First-principles data

Crystal  Symmetry  Case  Method  Shortest Er–P separation, defect charge 0 [Å]  off-centre displacement of the Er atom at charge 0 [Å]
cubic Al3GaP4  P-43m  Er at the Al position, an ordered alloy  DD-RSH-CAM  2.63  0.02